Computed values

GeSi5N8 (space group #82), point defect Al_Si (site 1 of 2), 1 in 10 by GGA-PBE → net spin magnetic moment per cell 1 μB, highest spin moment of any atom 0.132 μB
Li2CuVS4 (space group P-42m), Mo substituting for V, 1 in 4 by r²SCAN → net spin magnetic moment per cell 1 μB, highest spin moment of any atom 0.683 μB